Simulation summary

MgZnSe2 (P-4m2), Nb on Mg's site, an ordered alloy by r2SCAN+rVV10 => nearest-neighbor Nb-Se distance (charge state 0) 2.60 Å, off-center distance of the Nb dopant, charge state 0 0.07 Å